Simulation summary

hafnium sulfide HfS2, 2D form, +2.25% in-plane biaxial strain by GGA-PBE => ionization potential 6.55 eV